[ωB97X-D3(BJ)] transition state of the gas-phase addition Ta((CH3)3CN)(N(CH3)2)3 + Si2H6 → Ta(SiH3NC(CH3)3)(N(CH3)2)3(SiH3), singlet path: unsigned imaginary frequency ν_i = 238 cm^-1, Ta–Si distance for the extra bond between the two reactants = 2.82 Å, Ta-Si MBO (additional reactant–reactant bond) = 0.28, length of the shorter additional bond between the reactants (Ta-H) = 2.18 Å, Mayer bond order of the shorter additional Ta-H bond between the two reactants = 0.23, d(Ta–H) of the longer extra bond linking the two reactants = 2.34 Å
[ωB97X-D3(BJ)] SiF4 + SiCl4 → SiClF3 + SiCl3F ligand-exchange transition state in the gas phase, singlet path: unsigned imaginary frequency ν_i = 92 cm^-1, sum of Hirshfeld atomic charges Σq over the fragment from reactant 1 = -0.12 e
[ωB97X-D3(BJ)] transition state of the gas-phase reaction RuCp2 + Si(OH)(OSiH3)3 → RuCp(OH) + Si(OSiH3)3(cyclo[CHCHCHCHCH]), singlet path, step 1 of 2; second reactant: a molecular model of a lone silanol; surface modeled: silica (remark: another of the model's groups binds in the highest saddle, which may lie too low): unsigned imaginary frequency ν_i = 163 cm^-1, sum of Hirshfeld atomic charges Σq over the fragment from reactant 1 = 0.22 e
[B3LYP-D4/C-PCM] the first transition state in the aqueous cleavage of the Sc-N bond of Sc(OH)2(H2O)-NHSc(OH)2(H2O) (a cluster model of ScN) by HCl, 3 further explicit waters, etchant at 1 mol/L, its parts already together, a path on which the metal first binds the new group; at this point: Sc-Cl forms: imag. freq. (abs. value) = 84 cm^-1, bond angle between the attacking and departing groups = 74 °
[ωB97X-D3(BJ)] transition state of the gas-phase protolysis MgCp2 + HCl → MgCpCl + CpH, singlet path: unsigned imaginary frequency ν_i = 103 cm^-1, sum of Hirshfeld atomic charges Σq over the fragment from reactant 1 = -0.06 e
[B3LYP-D4/C-PCM] first transition state in the aqueous cleavage of the Zn-O bond of Zn(OH)(H2O)2-OGa(OH)2(H2O) (a cluster model of an oxide of In, Ga, Zn or Sn, such as IGZO or ITO) by HF2⁻, 3 further explicit waters, etchant at 1 mol/L, a path on which the metal first binds the new group; at this point: Zn-F forms: imag. freq. (abs. value) = 95 cm^-1, bond angle between the attacking and departing groups = 95 °
[ωB97X-D3(BJ)] the transition state of the gas-phase addition Mo((CH3)3CN)2Cl2 + CH3OH → Mo((CH3)3CNH)((CH3)3CN)(CH3O)Cl2, singlet path: unsigned imaginary frequency ν_i = 1448 cm^-1, sum of Hirshfeld atomic charges Σq over the fragment from reactant 1 = 0.14 e